DFT results

rev-vdW-DF2//r2SCAN+rVV10 run on reconstructed fluorinated β-Ga2O3(010) with terminal and bridging F after adsorption of 1.5 HF/nm², simulation cell with a 1.37 nm² cross-section parallel to the surface (remark: a rebuilt layer, which a real surface needn't reach) finished: vacuum level offset between the modified and unmodified surfaces (modified minus unmodified), referenced to the bulk-like region of the slab = -0.23 eV